First-principles data

| formula | space group | case | theory | remark | result |
|---|---|---|---|---|---|
| diamond cubic Si | Fd-3m | Sc on Si's site, net spin 0 μB at charge +1 and 1 μB at charge 0, in a metastable form at charge +1 | r2SCAN meta-GGA | one charge would lose its carrier to a band; such values missed their lab check | Franck–Condon energy E_FC in final charge state +1, from the ground-state geometry of initial charge state 0 0.12 eV; Huang-Rhys parameter for charge state +1, from the relaxed geometry of charge state 0 11; 1D effective phonon energy ħΩ, charge +1, +1/0 CCD 12 meV; Franck–Condon energy E_FC in final charge state 0, from the ground-state geometry of initial charge state +1 0.15 eV; Huang-Rhys parameter for charge state 0, from the relaxed geometry of charge state +1 15; 1D effective phonon energy ħΩ, charge 0, +1/0 CCD 10 meV |
| tetragonal (P42/nmc) phase of HfO₂ doped with Al on 6.25% of cation sites, with 1.56% of the O sites vacant for charge compensation | - | film constrained in plane to the (001) net of the polar phase, biaxially strained by 0%, own lowest-energy orientation, alloy modeled by one Hf₃₀Al₂O₆₃ SQS | r2SCAN+rVV10 | this method missed its lab check; the tetragonal cell is distorted, and is tetragonal only on average | mean static dielectric constant at fixed strain 27.8; static κ normal to the film at fixed strain, in-plane fourfold axis 32.5; smallest principal component of the clamped static dielectric tensor 20.0; intermediate principal static dielectric constant (strain-clamped) 30.3; largest principal static ε_r at constant strain 33.1 |